| Crystal | Space group | Method | Result |
|---|---|---|---|
| Sc2AgGa3 | Fmmm | r2SCAN meta-GGA | mean Sc Bader volume 12.1 Å³; mean Ag Bader volume 22.5 Å³; mean Ga Bader volume 20.6 Å³ |
| Cr1 H1 La1 O5 | P21/c | r2SCAN meta-GGA | mean La Bader volume 17.8 Å³; mean Cr Bader volume 7.1 Å³; mean O Bader volume 15.4 Å³; mean H Bader volume 3.0 Å³ |
| As4 Cu1 Pd3 Sr2 | P-4m2 | r2SCAN meta-GGA | mean Sr Bader volume 18.2 Å³; mean Pd Bader volume 20.0 Å³; mean Cu Bader volume 15.1 Å³; mean As Bader volume 21.5 Å³ |
| Co3 F8 Ni1 | P1 | r²SCAN+U | mean Ni Bader volume 9.1 Å³; mean Co Bader volume 9.6 Å³; mean F Bader volume 14.5 Å³ |
| Li2Ba4Cd3P6 | Cmcm | r²SCAN+rVV10 | mean Li Bader volume 3.8 Å³; mean Ba Bader volume 26.6 Å³; mean Cd Bader volume 22.4 Å³; mean P Bader volume 31.9 Å³ |
| C2 P1 Zr3 | P63/mmc | r2SCAN meta-GGA | mean Zr Bader volume 12.2 Å³; mean C Bader volume 15.3 Å³; mean P Bader volume 22.0 Å³ |
| Fe2 Nb1 Sb2 Ta1 | Pm | r2SCAN meta-GGA | mean Ta Bader volume 15.6 Å³; mean Nb Bader volume 15.2 Å³; mean Fe Bader volume 14.1 Å³; mean Sb Bader volume 22.3 Å³ |
| In1 La2 Li1 S5 | Cmc21 | r2SCAN meta-GGA | mean Li Bader volume 3.8 Å³; mean La Bader volume 20.8 Å³; mean In Bader volume 16.3 Å³; mean S Bader volume 27.8 Å³ |